Calculated properties

r²SCAN predicts that La2CuRuO6 (C2/m, #12) has a spontaneous magnetization of 0.28 T and a spin polarization ratio at the Fermi level of -100 %. r²SCAN gives double perovskite Sr2InReO6 a spontaneous magnetization of 0.18 T. r²SCAN+U gives Rb2UCl5 (Pnma, #62) a spontaneous magnetization of 0.14 T. r²SCAN gives Ba3PtO6 (C2/m) a spontaneous magnetization of 0.14 T and a spin polarization ratio at the Fermi level of -100 %. r²SCAN gives TaCoB (Pnma, #62) a spontaneous magnetization of 0.15 T and a spin polarization ratio at the Fermi level of -6 %. r²SCAN predicts that ScZrZnAl (P4mm, #99) has a spontaneous magnetization of 0.012 T and a spin polarization ratio at the Fermi level of 7 %. r²SCAN gives Y6Rh2Ag (Immm, #71) a spontaneous magnetization of 0.035 T and a spin polarization ratio at the Fermi level of -5 %. r²SCAN predicts that Zr2CrPt9 (P4/mmm, #123) has a spontaneous magnetization of 0.20 T and a spin polarization ratio at the Fermi level of 44 %. r²SCAN predicts that Fe3Zn5 (Cmmm, #65) has a spontaneous magnetization of 0.83 T and a spin polarization ratio at the Fermi level of -12 %. r²SCAN predicts that K3Mg2US6 (C2/m) has a spontaneous magnetization of 0.041 T. r²SCAN predicts that Na2MnScS4 (P2/m, #10) has a spontaneous magnetization of 0.30 T and a spin polarization ratio at the Fermi level of 100 %. r²SCAN+U gives Sr3FeRhO6 (R-3c) a spontaneous magnetization of 0.40 T. r²SCAN gives La2MgIrO6 (R-3, #148) a spontaneous magnetization of 0.095 T and a spin polarization ratio at the Fermi level of -100 %. r²SCAN+rVV10 predicts that K2NaNpBr6 (P21/c, #14) has a spontaneous magnetization of 0.14 T. r²SCAN gives Ti3Co4Al (P4/mmm, #123) a spontaneous magnetization of 0.34 T and a spin polarization ratio at the Fermi level of 86 %. r²SCAN gives CsCr5Se8 (C2/m) a spontaneous magnetization of 0.56 T. r²SCAN gives MgMnPt4Al2 (R-3m) a spontaneous magnetization of 0.44 T and a spin polarization ratio at the Fermi level of -13 %. r²SCAN predicts that PdPuOTe2 (P4/nmm, #129) has a spontaneous magnetization of 0.47 T and a spin polarization ratio at the Fermi level of 77 %. r²SCAN predicts that La4CoIn3 (P4/mmm, #123) has a spontaneous magnetization of 0.028 T and a spin polarization ratio at the Fermi level of 10 %. r²SCAN gives Bi6SnO12 (R-3, #148) a spontaneous magnetization of 0.076 T and a spin polarization ratio at the Fermi level of -52 %. r²SCAN gives AgSn4(PO4)6 (P-1) a spontaneous magnetization of 0.025 T. r²SCAN+U+rVV10 gives FeNF2 (C2/m, #12) a spontaneous magnetization of 0.73 T. r²SCAN gives BaEuAg2Se2F2 (P4mm) a spontaneous magnetization of 0.48 T and a spin polarization ratio at the Fermi level of 88 %. r²SCAN predicts that FeRh2Zn (P4/mmm) has a spontaneous magnetization of 1.01 T and a spin polarization ratio at the Fermi level of 12 %. r²SCAN gives Pd14CuGe (Amm2, #38) a spontaneous magnetization of 0.13 T and a spin polarization ratio at the Fermi level of -39 %. r²SCAN predicts that Rb3Rh2O6 (R-3, #148) has a spontaneous magnetization of 0.18 T and a spin polarization ratio at the Fermi level of -99 %. r²SCAN gives Ca2YbReO6 (P21/c, #14) a spontaneous magnetization of 0.092 T and a spin polarization ratio at the Fermi level of 100 %. r²SCAN+rVV10 predicts that FrCuUSe3 (Cmcm, #63) has a spontaneous magnetization of 0.13 T. r²SCAN predicts that TiPdZn (P-62m, #189) has a spontaneous magnetization of 0.17 T and a spin polarization ratio at the Fermi level of -3 %. r²SCAN gives TaFeIrPt (Pmmm, #47) a spontaneous magnetization of 0.39 T and a spin polarization ratio at the Fermi level of -48 %. r²SCAN predicts that EuRhIr (Imma, #74) has a spontaneous magnetization of 1.32 T and a spin polarization ratio at the Fermi level of 74 %. r²SCAN+U+rVV10 predicts that KNiIrBr6 (P312) has a spontaneous magnetization of 0.088 T.